Computed values

AlN, Y-vacancy pair (Y_Al–V_N), charge 0, spin 1/2, about Cs symmetry, nucleus: Al with 3 N at 1.87 to 1.92 Å, 2.93 Å from the atom with the most spin; DD-PBE0 on HSE06 geometries; aluminum-27 nuclear quadrupole coupling eQV_zz/h: 7.79 MHz; atomic spin population (Voronoi partitioning): 0.243 electrons
alpha-Al2O3, C-C pair (C_O–C_O), charge +1, spin 1/2, about C1 symmetry, nucleus: Al with 5 O at 1.83 to 2.06 Å and 1 C at 2.09 Å, 2.09 Å from the atom with the most spin; HSE06; aluminum-27 nuclear quadrupole coupling eQV_zz/h: -6.85 MHz; ηQ: 0.82; atomic spin population (Voronoi partitioning): 0.061 electrons; local s-channel spin population (PAW-sphere projection): 0.015 electrons; Np↑ − Np↓ in the atom's PAW sphere: 0.024 electrons; d-projected spin magnetization within the atom's PAW sphere: 0.011 electrons
MgO (Fm-3m), Al on Mg's site next to N on O's site, charge +1, spin 1/2, about C2v symmetry, nucleus: Al with 5 O at 1.95 to 1.99 Å and 1 N at 1.98 Å, part of the defect, 1.98 Å from the atom with the most spin; PBEsol on HSE06 geometries; aluminum-27 nuclear quadrupole coupling eQV_zz/h: -5.83 MHz; atomic spin population (Voronoi partitioning): -0.004 electrons
hexagonal BN, Al-Si pair (Al_B–Si_B), at the measured lattice, charge 0, spin 1/2, about C1 symmetry, nucleus: Al with 4 N at 1.75 to 2.07 Å, part of the defect, 2.78 Å from the atom with the most spin; DD-PBE0 on HSE06 geometries; aluminum-27 nuclear quadrupole coupling eQV_zz/h: 18.2 MHz; atomic spin population (Voronoi partitioning): 0.002 electrons
zinc-blende SiC, Al-C pair (Al_Si–C_Si), 3C polytype, charge 0, spin 1/2, about Cs symmetry, nucleus: Al with 4 C at 1.95 to 2.19 Å, part of the defect, 2.19 Å from the atom with the most spin; PBEsol on HSE06 geometries; aluminum-27 nuclear quadrupole coupling eQV_zz/h: 13.7 MHz; atomic spin population (Voronoi partitioning): 0.041 electrons
HfZrO4 (Pc, No. 7), Al-Y pair (Al_Zr–Y_Hf), polar orthorhombic phase, Hf and Zr in alternate (001) planes, charge -1, spin 1/2, about C1 symmetry, nucleus: Al with 6 O at 1.92 to 2.01 Å, part of the defect, 1.92 Å from the atom with the most spin; HSE06 (remark: this charge is never the stable one); aluminum-27 nuclear quadrupole coupling eQV_zz/h: 3.27 MHz; ηQ: 0.83; atomic spin population (Voronoi partitioning): -0.008 electrons; local s-channel spin population (PAW-sphere projection): -0.003 electrons; Np↑ − Np↓ in the atom's PAW sphere: -0.005 electrons; d-projected spin magnetization within the atom's PAW sphere: -0.001 electrons